{"compound": "bare NiSi (010) substrate (Pnma axes, b < a, c)", "system": "surface Ni atom (bonded to 4 Si, and to Cl of the adsorbate; 0.2 Å above the adsorbate-free surface's top heavy atom) beside intact adsorbed InCl3, coverage 0.89 per nm²", "method": "PBEsol ΔSCF on r2SCAN+rVV10 geometries", "remark": "its lab check passed, but had no case like this; the thin slab distorts; the surface is metastable, as it has a lower form; partly dissociated, with a bond stretched by over 18%; at best metastable, as a reacted form is lower", "XPS chemical shift of Ni 2p3/2 from the substrate component [eV]": -0.79}
{"compound": "clean Ni(111) surface", "system": "surface Ni atom (bonded to 9 Ni, and to N of the adsorbate; 0.1 Å above the adsorbate-free surface's top heavy atom) beside the adsorbed product of the step NH3 → NH2* + H* (NH3 dissociates at a bond to H), coverage 1.20 per nm²", "method": "r2SCAN ΔSCF on r2SCAN+rVV10 geometries", "remark": "the product may have lower forms; about the mean of a spin-split line", "XPS chemical shift of Ni 2p3/2 from the substrate component [eV]": 0.18, "Ni 2p3/2 initial-state shift vs. the substrate line [eV]": -0.10, "Ni 2p3/2 core-level shift from the substrate line (final-state part only) [eV]": 0.28}